Formula, System, Functional, Remark, Result
OH-terminated amorphous Al2O3 (7.2 OH nm⁻²), "reaction O-[C3H9Si]* + MoO2Cl2 → O-MoOCl2(O[C3H9Si])* at a full inhibitor layer of (dimethylamino)trimethylsilane (bound by SiMe3(NMe2) + H* → SiC3H9* + C2H7N; 2.7 per nm²), lateral cell area: 1.11 nm²", optB88-vdW//r2SCAN+rVV10, not checked against measurements; one patch of a glass that a learned potential made; the slab has a lower form, energy of the transition state with respect to the separated reactants 0.45 eV; transition-state energy relative to the adsorbed state 1.23 eV; reaction energy from the separated reactants to the adsorbed products -1.27 eV
bare (0001) face of ruthenium, "reaction TaCl5 → TaCl4* + Cl* at a full inhibitor layer of aniline (bound by aniline → C6H6N* + ½ H2; 1.9 per nm²), less one molecule per cell,, lateral cell area: 1.57 nm²", r2SCAN+rVV10, not checked against measurements, "energy of the transition state with respect to the separated reactants -3.85 eV; transition-state energy relative to the adsorbed state 0.36 eV; change in transition-state energy due to the inhibitor (inhibited − uninhibited, most favorable site on each) 0.10 eV; reaction energy from the separated reactants to the adsorbed products -4.76 eV"
amorphous HfO2 with 6.7 OH per nm², "reaction HfI4 → HfI4* (between the inhibitors) at a full inhibitor layer of (dimethylamino)trimethylsilane (bound by SiMe3(NMe2) + H* → SiC3H9* + C2H7N; 2.5 per nm²), less one molecule per cell,, 1.19 nm² cell", optB88-vdW//r2SCAN+rVV10, not checked against measurements; a higher saddle may lie on the way; a lower path may exist; one patch of a glass that a learned potential made; the top may be a constrained point on the way into the layer, energy of the transition state with respect to the separated reactants -0.68 eV; transition-state energy relative to the adsorbed state 0.58 eV
OH-terminated amorphous SiO2 (4.1 OH nm⁻²), "reaction Mo(CO)6 → Mo(CO)5* + CO at a full inhibitor layer of benzotriazole (bound by benzotriazole + OH* → C6H4N3* + H2O; 2.1 per nm²), less one molecule per cell,, lateral cell area: 1.45 nm²", ωB97M-V//r2SCAN+rVV10, not checked against measurements; one patch of a glass that a learned potential made; the reference layer relaxed to a lower form; the slab has a lower form, "energy of the transition state with respect to the separated reactants 0.64 eV; transition-state energy relative to the adsorbed state 1.27 eV; change in transition-state energy due to the inhibitor (inhibited − uninhibited, most favorable site on each) 0.42 eV; reaction energy from the separated reactants to the adsorbed products -0.05 eV; reaction energy between isolated reactants and isolated products 0.24 eV"
bare TiN(100) slab, "reaction Mo(PhEt)2 → Mo(PhEt)* + PhEt* (Mo(PhEt)2 = bis(ethylbenzene)molybdenum) at a full inhibitor layer of bis(dimethylamino)dimethylsilane (bound by SiMe2(NMe2)2 → SiC4H12N* + C2H6N*; 1.1 per nm²), less one molecule per cell,, lateral cell area: 1.78 nm²", rev-vdW-DF2//r2SCAN+rVV10, "not checked against measurements; a structure isn't fully relaxed; from a constrained structure, not a true saddle", "energy of the transition state with respect to the separated reactants -0.91 eV; change in transition-state energy due to the inhibitor (inhibited − uninhibited, most favorable site on each) -1.12 eV"
(0001)-oriented β-Si3N4 covered by NH2 and NH species at respective areal densities of 6.0 and 6.0 per nm², "etch step (*N)2(*NH)GeF + HCl(g) → (*N)2GeClF···*NH2 (HCl adding across the Ge-N back bond (to *NH); Ge in place of the reacting Si atom), periodic slab with a lateral area of 1.50 nm²", RPBE//r2SCAN+rVV10, r2SCAN+rVV10 missed its lab check on barriers; a higher saddle may lie on the way, "energy of the transition state with respect to the infinitely separated reactants 0.76 eV; energy barrier for the reverse reaction, starting from an intermediate 0.88 eV"